| Crystal | Symmetry | Theory | Result |
|---|---|---|---|
| CaMgSi (calcium magnesium silicide) | Pnma | DFT (r2SCAN) | average Bader charge of Ca 1.35 e; average Bader charge of Mg 1.48 e; average Bader charge of Si -2.84 e |
| CrTeCl | P3m1 | r2SCAN+rVV10 | average Bader charge of Cr 1.17 e; average Bader charge of Te -0.49 e; average Bader charge of Cl -0.68 e |
| ZnPd12Fe6 | R-3 | DFT (r2SCAN) | average Bader charge of Fe 0.67 e; average Bader charge of Pd -0.38 e; average Bader charge of Zn 0.53 e |
| Al2Cu2PdRhTi2 | P-4m2 | DFT (r2SCAN) | average Bader charge of Ti 1.44 e; average Bader charge of Rh -2.26 e; average Bader charge of Pd -1.99 e; average Bader charge of Cu -0.80 e; average Bader charge of Al 1.48 e |
| CoYB4 | Pbam | DFT (r2SCAN) | average Bader charge of Y 1.79 e; average Bader charge of Co 0.31 e; average Bader charge of B -0.52 e |
| RhNb4 | R-3m | DFT (r2SCAN) | average Bader charge of Nb 0.37 e; average Bader charge of Rh -1.50 e |
| OsNaCsO4 | I-4 | DFT (r2SCAN) | average Bader charge of Cs 0.88 e; average Bader charge of Na 0.90 e; average Bader charge of Os 2.22 e; average Bader charge of O -1.00 e |
| Zr3Pd2PtGa3 | P-6 | DFT (r2SCAN) | average Bader charge of Zr 1.69 e; average Bader charge of Pd -1.37 e; average Bader charge of Pt -1.97 e; average Bader charge of Ga -0.12 e |